ilmenite-type magnesium titanate, (112̄0) facet, 5.1 Å film
functional: PBEsol
average nearest-neighbor distance: 1.882 Å
film thickness t from the outermost nuclear positions: 4.194 Å
smallest interatomic separation: 1.804 Å

silica (No. 33), (100) facet, 5.1 Å film
functional: LDA
E_vac − E_VBM: 8.7 eV
measured: SiO2 (amorphous): ionisation energy = 9.4 eV

As1 Ca1 Fe2 P1 (No. 107)
functional: LDA
min. optical phonon freq. at Γ (imag. as negative): 193.1 cm⁻¹

ordered Al₀.₇₅In₀.₂₅N (No. 156)
functional: PBE+D3(BJ)
remark: doubtful: the cell and its end members may not have kept one structure
ΔH_mix relative to AlN (P63mc) and InN (P63mc): 104.0 meV per atom

ordered Ge₀.₅Si₀.₅O₂ (No. 14), Sb_{Si}, 16.7% Sb
functional: PBE
unit-cell edge length a: 5.279 Å
unit cell dimension b: 4.433 Å
length of lattice vector c: 5.277 Å
⟨d⟩ from the doped site to its 6 NNs: 2.041 Å
relative change in mean atomic volume: 5.791 %

SrZrIn6 (P4/mmm)
functional: r2SCAN
unit-cell edge length a: 4.635 Å
length of lattice vector c: 9.289 Å

ordered Mg₀.₅Cd₀.₅Te (No. 160), (112̄0) facet, 4.6 Å film
functional: HSE06@PBE
electron affinity (EA): 3.0 eV

La3In8Pb (Pmmm)
functional: PBE+D3
remark: doubtful
density of states N(E) averaged over approximately EF ± 0.4 eV: 0.397 states/eV per atom